First-principles data

| Crystal | Symmetry | Case | Method | Remark | Result |
|---|---|---|---|---|---|
| tetragonal ordered Ga0.5Al0.5N | P4/mmm | - | PET-OMat-S (machine-learned potential) | - | lowest optical phonon at the zone centre (negative if imaginary) 220.3 cm⁻¹ |
| brownmillerite-type In2O5Sr2 | - | (100)-plane biaxial strain: +2.4%, cell clamped out of plane | r2SCAN | - | lowest optical phonon at the zone centre (negative if imaginary) 53.62 cm⁻¹; mean electronic relative permittivity 3.906; long-wavelength refractive index (mean over directions) 1.976 |
| tetragonal Br5MoNa2O | I4mm | - | PBEsol | not the ground state | lowest optical phonon at the zone centre (negative if imaginary) -46.84 cm⁻¹ |
| PtIr3Ge2Si2 | Amm2 | - | SevenNet-0 (machine-learned potential) | - | lowest optical phonon at the zone centre (negative if imaginary) 43.47 cm⁻¹ |
| ThSi2-type YSi2 | I41/amd | -3% uniaxial strain along [100] | HSE06 | - | lowest optical phonon at the zone centre (negative if imaginary) 101.7 cm⁻¹ |
| tetragonal CCuNiY2 | P4/mmm | - | PBEsol | - | lowest optical phonon at the zone centre (negative if imaginary) 56.79 cm⁻¹; resistivity from phonons at 300 K (in the basal plane) 33.07 μΩ cm; resistivity from phonons at 300 K (along c) 14.85 μΩ cm; electron-phonon coupling constant λ 0.394; electrons' mean free path at 300 K 5.324 nm |
| tetragonal CoPdSc2 | P4/mmm | - | MACE-MPA-0 (machine-learned potential) | - | lowest optical phonon at the zone centre (negative if imaginary) 115.9 cm⁻¹ |
| tetragonal AlBaCdPt2 | I-4m2 | lattice parameters set to BaCdPt2In values | HSEsol | - | lowest optical phonon at the zone centre (negative if imaginary) 57.17 cm⁻¹ |
| monoclinic FLiO3S | C2/m | +0.75% isotropic strain within the (001) plane | rVV10 | - | lowest optical phonon at the zone centre (negative if imaginary) 17.15 cm⁻¹ |
| monoclinic ordered WS1.75Se0.25 | Cm | - | r2SCAN+D3(BJ) | - | lowest optical phonon at the zone centre (negative if imaginary) 25.07 cm⁻¹ |
| orthorhombic O6Pb2ScTa | Amm2 | - | PET-OMAD-S (machine-learned potential) | - | lowest optical phonon at the zone centre (negative if imaginary) 40.76 cm⁻¹ |
| Mg2AsP7 | P1 | -2% biaxial strain in the (001) plane | PET-MAD-S 1.6 (machine-learned potential) | - | lowest optical phonon at the zone centre (negative if imaginary) 112.0 cm⁻¹ |
| rhombohedral As5B2Ga2In | R3m | under an applied pressure of 3 GPa | PET-OMat-S (machine-learned potential) | - | lowest optical phonon at the zone centre (negative if imaginary) 33.01 cm⁻¹ |
| rhombohedral F6FeMg | R-3 | +2.4% isotropic strain within the (0001) plane | PET-OMat-S (machine-learned potential) | - | lowest optical phonon at the zone centre (negative if imaginary) 91.34 cm⁻¹ |
| monoclinic Cd3PbSe2Te2 | Cm | lattice parameters set to PbGe3Se2Te2 values | PBEsol | - | lowest optical phonon at the zone centre (negative if imaginary) 46.68 cm⁻¹ |
| CoPd3 | Pm-3m | - | PET-OMat-S (machine-learned potential) | - | lowest optical phonon at the zone centre (negative if imaginary) 131.8 cm⁻¹ |